Simulation summary

Compound  Space group  Case  Method  Remark  Result  experiment
half-Heusler ScPtSb  -  -  r²SCAN+rVV10, harmonic  -  r2SCAN wavenumber of the lowest Γ-point optical phonon (negative when imaginary) 157 cm⁻¹; largest vibrational wavenumber at the Brillouin-zone centre (r2SCAN, LO shift omitted) 233 cm⁻¹; ω_min at cell-doubling q-points (r2SCAN, negative if imaginary) 75 cm⁻¹; softest unstable phonon frequency calculated with the r2SCAN functional (negative, or 0 if there is none) 0 cm⁻¹; upper limit of the r2SCAN phonon spectrum 271 cm⁻¹; mean vibrational frequency from the r²SCAN functional 162 cm⁻¹  -
monoclinic strontium pyrotantalate (Sr₂Ta₂O₇)  P2₁/c, no. 14  -  DFT-r2SCAN  -  ΔEf -3.33 eV atom⁻¹  -
CsCu4S3  P4/mmm  -  DFT-r2SCAN  -  B0 51 GPa  -
hexagonal Ca₄Mg₃H₁₄(101̄0) slab  P6̄2m, no. 189  another cut  DFT-r2SCAN  -  γ_surf 0.74 J/m2  -
6H-BaTcO3  P63/mmc  -  DFT-r2SCAN  -  computed band gap volume deformation potential 3.81 eV; dE_g/dP -27.1 meV per GPa; computed volume deformation potential of the minimum direct band gap 2.41 eV; increase in the magnetic moments when the cell volume grows by 1% 1.08 %  -
monoclinic CuMnTeO₆  Pc, no. 7  -  r²SCAN+U  -  computed energy band gap 0.41 eV  -
LiSbSe2  I41/amd  -  DFT-r2SCAN  -  V/N 23.1 A^3/atom  -
orthorhombic CuCdGaS₃  C222₁, no. 20  -  HSE06 with spin-orbit coupling  -  computed energy band gap 1.92 eV  -
hexagonal La₅Si₃  P6₃/mcm, no. 193  -  DFT-r2SCAN  -  density 5.36 g/cm³; formation energy with respect to competing phases 30 meV/atom; cohesion energy 4.86 eV atom⁻¹; density of states at the Fermi energy 0.69 per eV per atom  La5Si3 (I4/mcm): density = 5.828 g/cm³ (X-ray)
Mg6SiO8  Fm-3m  -  AFQMC on cohesion (against r²SCAN)  -  AFQMC correction to E_coh -0.02 eV atom⁻¹  -
orthorhombic Fe₄Al₃Ge  Pmmm, no. 47  -  r²SCAN+DMFT at 600 K with a fixed double counting, paramagnetic  -  paramagnetic DMFT band gap 0.0 eV; largest DMFT instantaneous local moment m_inst along the spin quantisation axis 2.07 μ_B; long-lived local magnetic moment (DMFT) 1.40 μ_B  -
rhombohedral NiPdF₆  R3̄, no. 148  -  r²SCAN+U  -  density 4.94 g/cm³; formation energy with respect to competing phases -74 meV/atom  -
tetragonal ThMg₂Si₂  P4/mmm, no. 123  -  DFT-r2SCAN  -  net magnetic moment μ 0.00 μ_B/atom  -
monoclinic Ag₂CdSiS₄(010) slab  Pc, no. 7  -  r²SCAN+rVV10  -  γ_surf 0.40 J/m2  -
trigonal Ti₇W₆O₃₀  P3, no. 143  -  DFT-r2SCAN  -  B0 91 GPa  -
orthorhombic Fe₇Ni₅(201) slab  Cmmm, no. 65  -  DFT-r2SCAN  -  work function 4.93 eV  -
tetragonal LiSc₄O₅  I4/m, no. 87  -  DFT-r2SCAN  -  V/N 10.5 A^3/atom  -
monoclinic Y₂(SeO₃)₂(SeO₄)  C2/c, no. 15  -  DFT-HSE06  -  computed energy band gap 5.11 eV  -
InO(OH)  Pmn21  (001) surface  DFT-r2SCAN  may be polar  γ_surf 0.94 J/m2  -
monoclinic ordered Sr₀.₅Ca₀.₅O₂  C2, no. 5  -  DFT-r2SCAN  -  ΔEf -2.11 eV atom⁻¹  -
orthorhombic CaCo₅P₃(130) slab  Cmcm, no. 63  -  DFT-r2SCAN  -  work function 4.16 eV  -
hexagonal Sr₃AsP₂  P6̄2m, no. 189  -  DFT-HSE06  -  computed energy band gap 1.07 eV  -
LiSnCl3  R3c  -  r²SCAN+rVV10  -  shear modulus μ 7 GPa; elastic modulus (E) 19 GPa  -
monoclinic Sb₂C₄O₅F₁₂(130) slab  C2/c, no. 15  -  r²SCAN+D4  -  γ_surf 0.07 J/m2  -